sapphire (alumina), H-Y pair (H_{i}–Y_{Al}), lowest-energy configuration for each charge state; DD-r2SCAN (remark: not checked against measurements); trace of the relaxation volume tensor for q = +1, E_F at the VBM 15.7 Å^3; Ω_rel for q = +1 with E_F at the conduction-band minimum 23.8 Å^3; strain derivative of the defect formation energy, dE_f/dε, for biaxial tension in the (001) plane, q = +1, E_F at the VBM -420 meV/%; lowest slope of formation energy vs. tensile strain among defect orientations, uniaxial stress along [100], charge +1, Fermi level at the valence band maximum -170 meV/%; strain coefficient of the formation energy (tension positive) for uniaxial loading along [100] with free lateral relaxation, most positive over orientations, charge +1, Fermi level at E_V -120 meV/%
amorphous In-Ga-Zn-O (In:Ga:Zn = 4:1:1), Ga atom (with a share of the trapped electrons; neighbours O at 1.91, 1.92 and 1.95 Å; nearest metal In at 2.82 Å; 2.52 Å from the defect) at an O vacancy holding one H (charge -1; as H on metal; the missing O was bonded to 2 In, 1 Ga and 1 Zn; nearest metals Zn at 2.0 Å, In at 2.2 Å, In at 2.3 Å, Ga at 2.5 Å and Ga at 3.3 Å); HSE06 on r2SCAN geometries (remark: such values missed their lab check; a learned potential made the glass; it may ionize in a larger cell; metals trap two of the electrons, and in HSE06 such forms are almost never as stable as charge +1; the sign means little, as η is near 1); C_Q(⁷¹Ga) 13.9 MHz; quadrupolar asymmetry 0.86
α-cristobalite SiO2(101) with a single-silanol surface concentration of 4.9 × 10¹⁴ cm⁻², reaction O-SiH2(NEt2)* + H2O → O-SiH(NEt2)(OH)* + H2 (co-reactant's ligand exchange; following O-H* + SiH2(NEt2)2 → O-SiH2(NEt2)* + HNEt2; the grafted Si is bonded to one O of the surface), simulation box cross-sectional area: 1.63 nm2; HSE06-D3(BJ)//r2SCAN+rVV10 with a CCSD(T) cluster correction (remark: r2SCAN+rVV10 missed its lab check on barriers; a higher saddle may lie on the way); activation energy from the adsorbed state 1.85 eV; relative energy of the TS (separated reactants = 0) 1.13 eV; back-reaction barrier from the surface-bound products 1.74 eV
IrCl3 + N2H4 → Ir(NH2)2Cl3 (gas phase, oxidative addition); transition-state theory with Eckart tunneling on CCSD(T)//ωB97X-D3(BJ) (remark: the same calculation in ωB97M-V missed its lab check on rates; needs a change of spin, so may be far slower; overstated, as the saddle lies below the reactants; may be far slower at low pressure; strong spin-orbit coupling is left out; its basis overbinds saddles with such heavy atoms, so the barrier is probably too low); base-10 logarithm of the bimolecular rate constant in cm³ molecule⁻¹ s⁻¹ for the triplet path at 100 °C in the high-pressure limit -9.8; base-10 logarithm of the bimolecular rate constant in cm³ molecule⁻¹ s⁻¹ for the triplet path at 200 °C in the high-pressure limit -10.7; base-10 logarithm of the bimolecular rate constant in cm³ molecule⁻¹ s⁻¹ for the triplet path at 300 °C in the high-pressure limit -11.4; base-10 logarithm of the bimolecular rate constant in cm³ molecule⁻¹ s⁻¹ for the triplet path at 400 °C in the high-pressure limit -11.8
A-lanthanum oxide, Sn replacing La, charge -2, spin 1/2, about C1 symmetry, nucleus: O with 5 La at 2.39 to 2.88 Å, 3.38 Å from the atom with the most spin; DFT-HSE06 (remark: this charge is never the stable one); smallest-magnitude principal value of the ¹⁷O hyperfine tensor -6.36 MHz; ¹⁷O principal hyperfine coupling constant (middle by magnitude) -6.43 MHz; largest-magnitude principal value of the ¹⁷O hyperfine tensor -13.3 MHz; core-polarization contribution to the ¹⁷O isotropic hyperfine coupling constant 1.87 MHz
monoclinic HfO2 (space group P21/c), As on O's site, threefold O site, charge +5, As relaxed off the site, like an interstitial beside a vacancy; DFT-PBEsol; 5th shortest As···O contact distance among O atoms adjacent to As or to its initial position 3.27 Å; longitudinal spring constant between arsenic and its 5th nearest oxygen atom among the neighbors of its relaxed and initial positions -0.6 eV/Å²; 6th shortest As···O contact distance among O atoms adjacent to As or to its initial position 3.34 Å; longitudinal spring constant between arsenic and its 6th nearest oxygen atom among the neighbors of its relaxed and initial positions 0.0 eV/Å²; d(As–Hf) for the 3rd closest Hf neighboring As or its starting site 3.62 Å; As–Hf stretching force constant for the 3rd nearest Hf among the neighbors of As and of its initial site 1.2 eV/Å²
initially bare Ge(100), with buckled dimers (p(2×2)), then modified (added F: 15.6 per nm²), recoil ejection of GeF3 from the surface, kick along the outward normal to the group GeF3 as a whole, which has 1 Ge-Ge bond to the surface and whose Ge lies 1.12 Å below the highest atom, 1.28 nm² cell at 0 K; DFT-r2SCAN; length of its Ge-Ge bond to the surface (before the kick) 2.41 Å; mean internal Ge-F bond length of the group before the kick 1.75 Å; net Bader (AIM) charge on the group in the pre-recoil state -0.15 e
clean GaAs(001)-β2(2×4), reaction Sb(CH3)3(g) → Sb(CH3)2* + CH3* (dissociative adsorption) at the two atoms of one dimer (bare As and bare As), top-layer dimer, 2.55 nm² cell; r2SCAN+rVV10 (remark: this method missed its lab check on barriers; a higher saddle may lie on the way); saddle-point energy relative to the separated reactants 1.95 eV; reverse reaction barrier 1.10 eV
fluorinated m-ZrO2(-111), F areal density 18.0 × 10¹⁴ cm⁻², reaction Zr* + 4 F* + 2 CH3CN(g) → Zr vacancy + ZrF4(CH3CN)2(g) at a top Zr atom (originally bonded to 6 F; already out on the surface, 6.4 Å from its lattice site), rebuilt surface, 1.33 nm² simulation cell; HSE06-D3(BJ)//r2SCAN+rVV10 (remark: not checked against measurements; the surface has many rebuilt forms, and lower ones may exist; the surface is metastable, as it has a lower form); energy of the overall reaction per atom removed 1.27 eV
zinc selenide, H-H pair (H_{i}–H_{i}), charge 0, D2d symmetry, local vibrational mode: the 2nd highest of 3, mainly a rattling of the whole H2 molecule, 2-fold degenerate; DFT-r2SCAN; fraction of the mode's kinetic energy on one of the two H atoms of the defect 0.49; proportion of the vibrational mode's kinetic energy carried by the other atom of the defect's H pair 0.49
O_i near the a-HfO2/a-In2O3 interface, 1.7 Å into the amorphous HfO2 from interface 2, bonded to 2 In + 1 O at charge +2, bonded to 2 Hf + 1 In at charge -2; DFT-r2SCAN (remark: one site in one model; includes a wider rearrangement of the stack; the defect moves or rebonds away from this site; not converged with the cell's size; the same calculation in HSE06 missed its lab check); trap energy E_T − E_V for the 0/-2 transition, with respect to the a-In2O3 valence band 0.91 eV
vanadium nitride (space group P-6m2), Re diffusing by the vacancy mechanism, on the V sublattice, in a pair with one V vacancy; RPBE on r2SCAN geometries (remark: the same calculation in r2SCAN missed its lab check); E_a for diffusion at constant c_v 2.33 eV
C on Ga's site with added H near the interface of Si3N4 on the polar faces of GaN, Ga-face GaN(0001)/Si3N4, interface no. 1, 5.7 Å on the GaN side; DFT-HSE06 (remark: one site in one model; the passivant doesn't stay bonded at the defect; not checked against measurements); ΔE(passivation) with H2 molecules as the source or sink of atoms, for ε_F at midgap in GaN (negative values exothermic) -0.94 eV
amorphous Ga-Zn-O with Ga:Zn = 1:5, O atom (bonded to 4 Zn; 3.21 Å from the defect) at an O vacancy (charge 0; the missing O was bonded to 5 Zn; nearest metals Zn at 1.9 Å, Zn at 2.0 Å, Zn at 2.1 Å, Zn at 2.4 Å and Zn at 2.6 Å); DFT-r2SCAN (remark: such values missed their lab check; a learned potential made the glass); C_Q(¹⁷O) 3.07 MHz; quadrupolar asymmetry 0.24
reaction Sc(Me-amd)Cp2* → Sc(CH3NC(CH3)NCH2)Cp2* + H* on Al/Sc-terminated Al3Sc(111) precovered with 6.9 CH3 per nm², 2.03 nm² cell, Me-amd: N,N'-dimethylacetamidinate; RPBE//rev-vdW-DF2 (remark: it binds differently on the clean surface); ΔE_a,app (covered − clean), with gas-phase reference states 1.21 eV
OH-terminated amorphous InGaZnO4 (6.9 OH nm⁻²), surface O atom (bonded to H and In, and to Sn of the adsorbate; donating an H bond to O; 0.2 Å above the adsorbate-free surface's top heavy atom) beside the adsorbed product of the step O-Sn(OMe)3* + H2O → O-Sn(OH)(OMe)2* + MeOH (earlier: Sn(OMe)4 monomer binds at O-H and loses OMe as MeOH), surface concentration Γ = 0.86 nm⁻²; r2SCAN ΔSCF on r2SCAN+rVV10 geometries (remark: its lab check passed, but had no case like this; one small patch, and a learned potential made the glass; the surface is metastable, as it has a lower form; the product may have lower forms); O 1s core-level binding energy (CLBE, from the surface's pre-adsorption vacuum level, aligned to one measured peak) 536.09 eV; O 1s chemical shift referenced to the substrate's own O 1s line 1.55 eV; O 1s BE shift from the substrate line (initial-state part only) 0.66 eV; final-state (screening) contribution to the O 1s binding energy shift from the substrate line 0.89 eV
single Zr adatom at a triangular-microfacet step edge (B step) on the (0001) face of Ti; r2SCAN+rVV10 (remark: this method missed its lab check on barriers); step-edge diffusion barrier (hopping along the step's foot) 0.267 eV; E_hop for descent over the step (from the upper edge) 1.392 eV; push-out barrier for step descent, from the upper edge 0.538 eV
amorphous In-Zn-O with In:Zn = 1:5, Zn atom (bonded to 4 O at 1.90 to 2.11 Å), quenched sample no. 3, free of defects; DFT-r2SCAN (remark: such values missed their lab check; a learned potential made the glass); C_Q(⁶⁷Zn) -25.7 MHz; quadrupolar asymmetry 0.71
bare InP (110) substrate, surface P atom (bonded to H and 3 In; 0.4 Å below the adsorbate-free surface's top heavy atom) beside the adsorbed product of the step MeOH → OMe* + H* (MeOH dissociates at a bond to H), surface concentration Γ = 0.68 nm⁻²; HSE06 ΔSCF on r2SCAN+rVV10 geometries (remark: its lab check passed, but had no case like this; the product may have lower forms); P 2p3/2 core-level binding energy (CLBE, from the surface's pre-adsorption vacuum level, aligned to one measured peak) 134.09 eV; P 2p3/2 chemical shift referenced to the substrate's own P 2p3/2 line 0.75 eV
adsorbate-free Ir(111), band of the antisymmetric deformation of CH3 bonded to C (mixed with the bend of CH bonded to two C and Ru; 2 modes per cell) at the reacting site after the step Ru(EtCp)2 → C14H17Ru* + H* (Ru(EtCp)2 dissociates at a C-H bond of an ethyl's CH3), computational cell 1.0 nm² in area; rev-vdW-DF2 (remark: not checked against measurements; the product may have lower forms); surface-normal component of the infrared intensity per cell 1.1 km/mol
zirconium nitride (space group Fm-3m), solute Cr atoms, chemical potentials bounded by the elemental phases or spontaneous vacancy formation, competing compounds not considered; DFT-r2SCAN (remark: not checked against measurements); equilibrium E_a for interstitial diffusion from the ground-state site, Zr-rich 5.79 eV; equilibrium E_a for interstitial diffusion from the ground-state site, N-rich 8.00 eV
homogeneous gas reaction in which HfH3Cl and SiH4 swap ligands to yield HfH4 and SiH3Cl; PBE0-D3(BJ)//ωB97X-D3(BJ) (remark: not checked against measurements); 298 K reaction enthalpy 137.9 kJ/mol
MoBr4* on Si-terminated Mo3Si(110) precovered by CH3* at 7.4 nm⁻², slab area 1.35 × 10⁻¹⁴ cm² per cell; r2SCAN+rVV10//rev-vdW-DF2 (remark: the same calculation in rev-vdW-DF2 missed its lab check on clean surfaces; it may split as it lands; the layer has a lower arrangement that the search missed; it binds differently on the clean surface); adsorption energy penalty vs. the clean surface (positive = weaker binding) 2.80 eV
Ga2O3 (space group R-3c), corundum-type structure, in tension along [2-1-10], other stresses relaxed; DFT-r2SCAN; [01-10] lateral strain at a longitudinal tensile strain of 1% -0.4 %; [01-10] lateral strain at a longitudinal tensile strain of 2.5% -0.9 %; [01-10] lateral strain at a longitudinal tensile strain of 5% -1.7 %; [01-10] lateral strain at a longitudinal tensile strain of 7.5% -2.3 %; [01-10] lateral strain at a longitudinal tensile strain of 10% -2.8 %